Calculated properties

formula & symmetry & method & n$_{max}$ − n$_{min}$ & refr. index \\
\hline
Ba2SrO2(O2) & P4/nmm & r²SCAN, of the electrons alone, at long wavelengths & 0.074 & 1.911 \\